DFT results

crystal  space group  case  theory  result
ScP (scandium phosphide)  P6<sub>3</sub>/mmc, No. 194  (11-20) slab, 7.4 Å thick layer  r2SCAN meta-GGA  E<sub>vac</sub> − E<sub>VBM</sub> 4.23 eV
BiSbTe3  P2/m  sheet, 2 layers  HSE06@PBE  E<sub>vac</sub> − E<sub>VBM</sub> 5.05 eV
Al<sub>2</sub>PCl  Pmn2<sub>1</sub>, No. 31  nanosheet, 1-layer-thick film  PBE+D3(BJ)  CBM depth below vacuum 5.40 eV
Nb<sub>3</sub>TaC<sub>4</sub>  R-3m, No. 166  (11-20) slab, 4.7 Å thick layer  GGA-PBEsol  mean nearest-neighbour (NN) spacing 2.160 Å; height difference between the highest and lowest nuclei in the film 3.163 Å; closest atom–atom distance 2.101 Å